Calculated properties

GaHf$_{4}$N$_{3}$ in P6$_{3}$/mmc by DFT (r2SCAN) => E$_{form}$ -1.59 eV/atom
Fe$_{6}$GaTi$_{5}$O$_{18}$ in P1 by r2SCAN+U => average volume per atom 10.5 A^3/atom
Hf$_{4}$PdC$_{3}$ in P6$_{3}$/mmc, temperature: 300, grain: 20, mass of: Pd, mass: 4.0 by Boltzmann equation in r2SCAN+rVV10, with Pd's mass set to 4 (remark: without scattering by electrons; metallic, and in good metals electrons carry most of the heat; the lattice part leaves out scattering by electrons, so may be too high) => Tr(κ$_{ph}$)/3 at T = 300 K from the phonon Boltzmann equation at the r2SCAN level, with one atomic species assigned a different mass 23.46 W/(m K), r2SCAN Boltzmann-transport lattice thermal conductivity κ$_{l}$ along the best-conducting direction at 300 K after mass substitution on one element 30.78 W/(m K), lowest directional κ$_{L}$ at 300 K (r2SCAN, phonon BTE, mass of one element altered) 8.80 W/(m K), κ$_{lat}$ anisotropy ratio (max/min) at 300 K from the r2SCAN phonon BTE with mass substitution on a single element 3.50, isotopically pure average lattice thermal conductivity at 300 K (r2SCAN, BTE, one element's mass changed) 25.37 W/(m K), lattice thermal conductivity along the a axis at 300 K from the Boltzmann transport equation in r2SCAN with the atomic mass of one element changed 30.78 W/(m K)
Mg$_{2}$CdZn$_{2}$Te$_{5}$ in C2, temperature: 300 by r2SCAN+rVV10 => largest principal value of the r2SCAN BTE lattice thermal conductivity tensor at 300 K 6.20 W/(m K), direction-averaged phonon thermal conductivity of the isotopically pure crystal at 300 K from the Boltzmann transport equation with r2SCAN 6.09 W/(m K), four-phonon (4ph) share of scattering among the phonons responsible for heat transport at 300 K from the Peierls–Boltzmann equation in r2SCAN 18.0 %, phonon mean free path at 50% cumulative lattice thermal conductivity at 300 K (BTE, r2SCAN) 220.2 nm, κ$_{ph}$,a (300 K, r2SCAN BTE) 6.19 W/(m K), κ$_{ph}$(300 K) parallel to b from the Peierls–Boltzmann equation at the r²SCAN level 5.76 W/(m K)
Sn$_{3}$GeO$_{8}$ in Immm, carriers: electrons, per-atom: 0.05 by DFT (r2SCAN) => SC transition temperature (r2SCAN, electron-doped, 0.05 e⁻/atom) 0.0 K, superconducting T$_{c}$ from an anisotropic r2SCAN calculation with 0.05 extra electrons/atom 0.0 K, r2SCAN electron-phonon coupling constant λ at a doping of 0.05 electrons per atom 0.22, r2SCAN logarithmically averaged phonon energy ħω_log with 0.05 added electrons per atom 50.1 meV
GaSiO3 in P-31m by DD-r2SCANH with spin-orbit coupling => calculated energy band gap 7.03 eV
Zn$_{5}$Se$_{4}$S in R3m by r2SCAN+rVV10 => largest principal value of the r2SCAN BTE lattice thermal conductivity tensor at 300 K 15.94 W/(m K)
Cu2B2Se3S in C2 by DFT (r2SCAN) => E$_{form}$ -0.25 eV/atom
Sc2BeSi3 in Fmmm by DFT (r2SCAN) => average volume per atom 15.7 A^3/atom
NiGa$_{5}$ in I4/mcm, element: Ga by r2SCAN, harmonic => lowest zone-centre optical mode frequency calculated with r2SCAN (negative if imaginary) 67 cm⁻¹, maximum Γ-point phonon frequency ω$_{max}$ (r²SCAN, no non-analytic term correction) 271 cm⁻¹, r2SCAN frequency of the softest cell-doubling mode (imaginary shown as negative) 50 cm⁻¹, largest imaginary phonon frequency (r2SCAN, given as negative, 0 if none) 0 cm⁻¹, maximum phonon wavenumber at the r2SCAN level 279 cm⁻¹, mean phonon wavenumber at the r²SCAN level 138 cm⁻¹
Sr3Hg2 in P4/mbm by DFT-PBEsol => E$_{form}$ -0.47 eV/atom
Ag$_{2}$CdGeS$_{4}$ in Pmn2$_{1}$ by r2SCAN+rVV10 => magnetic moment 0.00 Bohr magnetons per atom
La$_{5}$AlTe$_{4}$ in I4/m by DFT (r2SCAN) => magnetic moment 0.00 Bohr magnetons per atom
LiPaPd$_{6}$ in Fm-3m by DFT (r2SCAN) => average volume per atom 16.0 A^3/atom
2H delafossite AgAlO$_{2}$ by HSE06, with r2SCAN's spin-orbit correction => calculated bandgap of the photodiode absorber 2.84 eV
Sm$_{2}$InTe in P4/mmm by DFT (r2SCAN) => K$_{0}$ 59 GPa